First-principles data

Q: What does DD-PBE0 on r²SCAN+rVV10 geometries give for perovskite SrTiO3:Ca (4 Ca_Sr per 8 f.u.) (one quasi-random cell, (001) film clamped to the lattice of LaNiO3, space group Pm) (remark: not checked against measurements; for one orientation of the dopants)?
A: The calculated band gap is 3.72 eV.

Task: estimate the LDA on rescaled PBEsol geometries result for the [001] step on the (110) surface of nickel monoaluminide (NiAl) (#221) ((210) vicinal, 6.1 Å terraces, step height 1 layer, no reconstruction, 2nd-lowest-energy edge termination (PBEsol, midpoint μ), min. CN = 8 at Ni, Al deficit 0.5 atoms/period vs bulk + terraces) (remark: such dipoles came out smaller than the few measured ones).
Answer: electric dipole moment of one repeat length of step (positive for work function change ΔΦ < 0) 0.061 D

Task: estimate the RPBE//r²SCAN+rVV10 result for the reaction SiHCl3(g) → SiHCl2* + Cl* (dissociative adsorption; SiHCl2 goes to the Ge atom and Cl to the Si atom) at the two atoms of one dimer (bare Si and bare Ge) on otherwise H-passivated Si(001)-2×1 surface (2.36 nm² surface cell) (remark: r2SCAN+rVV10 missed its lab check on barriers).
Answer: Ea from the adsorbed state 0.35 eV, ETS relative to separated reactants 0.51 eV, activation energy for the back reaction 1.73 eV and ΔE‡_overall, largest rise from any state to a subsequent one 0.51 eV

Q: What does r²SCAN on PBEsol geometries give for random substitution of rhodium by aluminum in rhodium (Rh) (#225) (5.8 for every 100 atomic sites of the perfect crystal)?
A: The approximate relative contribution of rhodium to the PDOS at EF is 100 % and the approximate relative contribution of aluminum to the PDOS at EF is 0.0 %.

Task: estimate the B2GP-PLYP-D3(BJ)//ωB97X-D3(BJ) result for the gas-phase dissociative electron attachment e⁻ + GeMe3(CF3) → GeMe3 + CF3⁻ (remark: not checked against measurements).
Answer: thermochemical onset at 0 K 1.86 eV

Task: estimate the transition-state theory on r²SCAN+rVV10 result for the reaction SiH4(g) + H* → SiH3* + H2(g) (exchange with a surface group; the molecule's Si atom gives one of its own H atoms to the leaving group, and takes the surface's) at a surface Si atom that is rebonded to a step on H-terminated Si(001)-(2×1) stepped surface whose SB step edges are rebonded (4.73 nm² surface cell) (remark: not checked against measurements).
Answer: base-10 logarithm of the per-site rate (s⁻¹, per free site) of barrier crossing from the gas at 1 Torr and 400 °C -10.6, base-10 logarithm of the per-site rate (s⁻¹, per free site) of barrier crossing from the gas at 1 Torr and 600 °C -7.0, base-10 logarithm of the per-site rate (s⁻¹, per free site) of barrier crossing from the gas at 1 Torr and 800 °C -4.6 and base-10 logarithm of the per-site rate (s⁻¹, per free site) of barrier crossing from the gas at 1 Torr and 1000 °C -3.0

Q: What does DFT (r2SCAN) give for Be-Si co-doped wurtzite GaN with 8.33% Be and 8.33% Si on the cation sites (zero pressure, one Ga40Be4Si4N48 SQS) (remark: not checked against measurements)?
A: The unit-cell parameter a is 3.136 Å and the cell length c is 5.108 Å.

Q: What does hybrid DFT (HSE06) give for Y-for-S substitution in a freestanding 2H-phase WS2 monolayer (remark: the spin is unsure; such sites, shapes and spins missed their lab check)?
A: The total spin magnetization for charge state +1 is 2 μ_B.

Q: What does harmonic transition-state theory on r²SCAN+rVV10//rev-vdW-DF2 give for the reaction Ta((CH3)3CN)(N(CH3)2)(NH)* → Ta((CH3)3CN)(HN(CH3)2)N* on N-terminated ε-TaN(10-11) (remark: the same calculation in rev-vdW-DF2 missed its lab check on barriers)?
A: The log10(k1/s⁻¹), forward step, T = 200 °C is -4.3, the log10(k1/s⁻¹), forward step, T = 300 °C is -1.4, the log10(k1/s⁻¹), forward step, T = 400 °C is 0.7 and the 300 °C reverse rate constant, log10(k/s⁻¹) is 4.4.

Task: estimate the transition-state theory on rev-vdW-DF2//r²SCAN+rVV10 (no better than guessing on published processes) result for the initial uptake of Hf(NO3)4 with no inhibitor on bare TiN(100) vs. amorphous SiO2 (4.1 OH nm⁻²) (precursor pressure of 10 Pa) (remark: this method missed its lab check on sticking probabilities; first steps on ideal surfaces, not a film's selectivity; one patch of a glass that a learned potential made; the slab has a lower form; this approach missed its lab check on selectivity; uptake on TiN(100) may be too high).
Answer: decades of uptake selectivity, TiN(100) over SiO2, at 150 °C 4.7, decades of uptake selectivity, TiN(100) over SiO2, at 250 °C 5.0 and decades of uptake selectivity, TiN(100) over SiO2, at 350 °C 5.2

Task: estimate the ωB97M-V/C-PCM//B3LYP-D4 result for Ge–H oxidation in Ge(SiH3)3–H (SiGe model cluster) by HO2⁻(aq) (one-step oxidation pathway at c_etchant = 1 M, model with 3 additional explicit H₂O) (remark: this method missed its lab check).
Answer: Gibbs energy change ΔG for forming the prereaction complex from the separated reactants at 25 °C 24.4 kJ mol⁻¹ and product-complex free energy at 25 °C, referenced to the free reactants -323.8 kJ mol⁻¹

Task: estimate the LAK result for single missing O atom in a stack of amorphous HfO2 between two Ru(0001) electrodes (d = 2.2 Å from the electrode's outermost plane, interface 1, 3 Hf + 1 Ru coordination, 10.5×10¹³ cm^-2) (remark: one site in one model; includes a wider rearrangement of the stack; only its sign was checked against measurements).
Answer: change in electron barrier height, ΔΦB,n (positive = higher EWF) -0.22 eV

Q: What does transition-state theory on ωB97M-V//r²SCAN+rVV10 give for the reaction O-H* + BuCN → O-(BuCN·H)* (BuCN = pentanenitrile) on methylated amorphous SiO2 as a model for SiOCH, with 2.8 Si–CH3 nm⁻² and 1.4 OH nm⁻² (1.45 nm² supercell, gas pressure 10 Pa) (remark: r2SCAN+rVV10 missed its lab check on sticking probabilities; one patch of a glass that a learned potential made; the slab may have a lower form)?
A: The Arrhenius activation energy at 250 °C, relative to the adsorbed state is 2.28 eV, the decadic logarithm of the rate coefficient in s⁻¹ for reaction out of the adsorbed state at 250 °C is -9.5, the log kb (base 10, backward reaction, s⁻¹) at 250 °C is -4.8 and the log10 of the forward turnover frequency in s⁻¹ at 250 °C, neglecting the reverse reaction is -14.6.

Q: What does r²SCAN+rVV10 give for polar orthorhombic (Pca21) HfO2 with La on 6.25% of the cation sites and Mo on 3.12% of the cation sites (stress-free, one quasi-random Hf29La2MoO64 cell) (remark: not checked against measurements)?
A: The unit-cell parameter a is 5.265 Å, the cell parameter b is 5.062 Å and the cell length c is 5.082 Å.

Task: estimate the rev-vdW-DF2//r²SCAN+rVV10 result for H-covered Ni(100) at a coverage of 4.2 H atoms/nm², starting from the clean surface (0.96 nm² surface cell) (remark: a rebuilt layer, which a real surface needn't reach; its electronic state is in doubt; r2SCAN+rVV10 missed its lab check on level shifts).
Answer: vacuum level relative to the Fermi level 5.19 eV and Φ(modified) − Φ(unmodified) 0.00 eV

Q: What does transition-state theory on HSE06-D3(BJ)//r²SCAN+rVV10 give for the reaction N-H* + Ru(tmm)(CO)3 → N-Ru(CO)3(tmm·H)* (Ru(tmm)(CO)3 = tricarbonyl(trimethylenemethane)ruthenium) at a full inhibitor layer of 2,2,6,6-tetramethyl-3,5-heptanedione (enol) (bound by Hthd + NH2* → C11H19O2* + NH3; 1.7 per nm²) on amorphous Si3N4 with 4.3 NH2 and 4.3 NH per nm² (1.16 nm² cell, gas at 10 Pa) (remark: not checked against measurements; from a constrained structure, not a true saddle; its edge-sharing tetrahedra may be unusually reactive; one patch of a glass that a learned potential made; the final products' energy is unknown; the slab has a lower form; with estimated vibrations)?
A: The common logarithm of the net per-site reaction rate in s⁻¹ at 150 °C, competition from other reactions ignored is -50.2, the common logarithm of the net per-site reaction rate in s⁻¹ at 250 °C, competition from other reactions ignored is -40.7 and the common logarithm of the net per-site reaction rate in s⁻¹ at 350 °C, competition from other reactions ignored is -34.2.

Q: What does DFT (r2SCAN) give for a Ga atom (bonded to 5 O at 1.86 to 2.06 Å) (the 3rd highest in coupling of 3 such) in amorphous In-Ga-Zn oxide (In:Ga:Zn = 2:2:1) (defect-free, quenched sample 5) (remark: such values missed their lab check; a learned potential made the glass; the sign means little, as η is near 1)?
A: The nuclear quadrupole coupling constant C_Q of ⁷¹Ga is -12.7 MHz and the electric-field-gradient (EFG) asymmetry η is 0.99.

Q: What does HSE06 on r²SCAN geometries give for an O atom (bonded to 4 In at 2.09 to 2.33 Å) in non-crystalline In–Ga–Zn oxide with [In]:[Ga]:[Zn] = 3:1:1 (quenched, defect-free, sample ID 3) (remark: such values missed their lab check; a learned potential made the glass)?
A: The nuclear quadrupole coupling constant C_Q of ¹⁷O is -2.05 MHz.

Q: What does DFT (r2SCAN) give for Mg at the coincidence interface of Cu(111) with bcc Ta(110) (one solute atom per 0.78 nm², matched at 14:10 surface cells, rotated by 10.2°, Ta strained by 3.1% and -2.7%) (remark: not checked against measurements; an idealized interface, with no sites tried inside the Ta; the conductor would break within itself first)?
A: The solute segregation energy to the free Cu fracture surface relative to a substitutional site in bulk Cu (negative if bound) is -0.58 eV.

Task: estimate the DFT (r2SCAN) result for an O atom (bonded to 4 In; 2.97 Å from the defect) at interstitial H (charge -1; as H on metal; nearest metals In at 1.8 Å, In at 2.1 Å, Zn at 2.6 Å, Ga at 3.1 Å and In at 3.2 Å) in amorphous In-Ga-Zn oxide (In:Ga:Zn = 3:1:2) (remark: such values missed their lab check; a learned potential made the glass; usually not the lowest form at this charge).
Answer: nuclear quadrupole coupling constant C_Q of ¹⁷O -2.41 MHz and electric-field-gradient (EFG) asymmetry η 0.34

Q: What does DFT (r2SCAN) give for a Ga atom (neighbours O at 1.89, 1.93, 1.95, 2.07 and 2.31 Å; H at 1.70 Å; nearest metal In at 3.21 Å; 1.7 Å from the defect) at interstitial H (charge -1; as H on metal; nearest metals Ga at 1.7 Å, In at 2.0 Å, Ga at 2.7 Å, In at 3.3 Å and In at 3.3 Å) in non-crystalline In-Ga oxide of metal composition In:Ga = 1:1 (remark: not checked against measurements; a learned potential made the glass; usually not the lowest form at this charge; without the cell's charged background, about 0.2 eV higher per unit of positive charge; with the core hole its sign may differ)?
A: The Ga 1s binding energy shift in the initial-state approximation, relative to the Ga mean in the pristine film is -0.16 eV and the initial-state Ga 1s core-level shift (CLS) from the same atom's binding energy in the pristine structure is -0.32 eV.

Task: estimate the r²SCAN + a Boltzmann size-effect model result for YIr2Si2 (#139) ((001) surface orientation, [100] transport direction, no grain boundaries, purely diffuse surface scattering) (remark: not checked against measurements; its bulk resistivity comes from a calculation that missed its lab check).
Answer: line resistivity at 295 K (5 nm CD, aspect ratio 1) 74.6 μΩ-cm, line resistivity at 295 K (10 nm CD, aspect ratio 1) 49.9 μΩ-cm and line resistivity at 295 K (20 nm CD, aspect ratio 1) 37.1 μΩ-cm

Q: What does ωB97M-V without VV10//ωB97X-D3(BJ) give for gaseous GaMe2(GeH3) (name: (germyl)dimethylgallium)?
A: The dipole moment is 1.38 D.

Task: estimate the transition-state theory on optB88-vdW//r²SCAN+rVV10 result for H2 adsorbed on a full inhibitor layer of 3-hexyne (bound by hexyne → C6H9* + ½ H2; 2.7 per nm²) on bare Cu(111) surface (1.48 nm² supercell, gas pressure 10 Pa) (remark: r2SCAN+rVV10 missed its lab check on layers' densities and losses).
Answer: log₁₀ of the equilibrium fractional surface coverage of the undissociated molecule at 250 °C, reactions excluded -8.3